When the reaction Ru(cod)(CO)3* → Ru(cyclo[CCH2CH2CHCHCH2CH2CH])(CO)3* + H* on Ru(0001) (cod: 1,5-cyclooctadiene) is calculated with harmonic transition-state theory on RPBE//rev-vdW-DF2, the log10 of the reaction probability per gas-surface collision at 300 °C is -0.7.
We ran harmonic transition-state theory on r2SCAN+rVV10//rev-vdW-DF2 on the reaction MoO2Cl2* → MoOCl2* + O* on Mo(110) precovered with 10.7 Si per nm² (1.12 nm² cell) (remark: the same calculation in rev-vdW-DF2 missed its lab check on clean surfaces' barriers; the barrier may be too high, as the path starts above the reactants' lowest state; the saddle has no imaginary mode on a rigid slab; the surface itself rearranges; may be too fast, as any rise to the separated fragments isn't counted) and found that its log10 of the reaction probability per gas-surface collision at 300 °C is 0.0.